We ran r²SCAN on Cr2Ta2C3 [C2/m] (+1% biaxial strain in the (010) plane) and found that its longest Cr–neighbour distance in the first coordination sphere is 1.989 Å and its strain perpendicular to the (010) plane is -0.515 %.

When Nb4VCrC2N4 [Cm, monoclinic] ((100)-plane biaxial strain: +3%) is calculated with r²SCAN, the longest Cr–neighbour distance in the first coordination sphere is 2.220 Å and the strain perpendicular to the (100) plane is -1.755 %.

When Cr2Ir [Cmcm, orthorhombic] is calculated with r²SCAN, the longest Cr–neighbour distance in the first coordination sphere is 2.727 Å.